DFT results

Calculations on holes in MgZnO2 (R-3m) with HSE06 + SOC yield a maximum power factor per unit relaxation time (PF/τ) at room temperature of 38 ×10¹⁰ W/(m K² s), a maximum power factor per unit relaxation time (PF/τ) at 600 K of 110 ×10¹⁰ W/(m K² s) and a maximum power factor per unit relaxation time (PF/τ) at 900 K of 150 ×10¹⁰ W/(m K² s).